Calculated properties

r²SCAN+rVV10 gives fluorinated MgO(111), with 13.1 bridging F per nm², after adsorbing 1.1 HF per nm² (0.92 nm² cell) (remark: from a provisional projection) an average H–F ICOHP of added H bonded to 1 F of -9.52 eV and an avg. H-F bond order from ICOBI, added H on 1 F of 0.69.